r2SCAN run on B2CsO6Ta [R3m] finished: clamped-ion dielectric permittivity ε(∞) = 2.93, wavenumber of the lowest optical phonon at the Γ point = 38 cm-1, highest optical phonon frequency for q → 0 including the nonanalytic term = 1418 cm-1